Simulation summary

MgVO<sub>3</sub> (Cmcm) ((010) plane strained biaxially by -1%) was studied in r²SCAN, where its largest atomic spin magnetic moment equals 1.023 μ_B, its median energy of optical excitations equals 7.398 eV, its strain-induced change in total energy equals 1.959 meV/atom and its mean in-plane normal stress in the tension-positive convention equals -2.159 GPa.
MgZn<sub>7</sub>O<sub>8</sub> (Cm) ((100) plane strained biaxially by -0.8%) was studied in r²SCAN, where its theoretical E<sub>g</sub> equals 1.52 eV.
Within LDA, CaIn<sub>2</sub>BaCl<sub>6</sub> (R3) is found to have a theoretical direct band gap of 3.658 eV.
Within SOGGA11, RuPt<sub>4</sub>Zn (P4/mmm) is found to have a volume per atom of 14.7 A^3/atom.